{"compound": "CaTiTeO₆", "space_group": "P312, trigonal", "method": "GW (G₀W₀@r2SCAN)", "theoretical electronic band gap [eV]": 5.0}
{"compound": "intermetallic Hf₆Fe₅Cu", "space_group": "Immm, orthorhombic", "method": "r2SCAN meta-GGA", "theoretical electronic band gap [eV]": 0.0}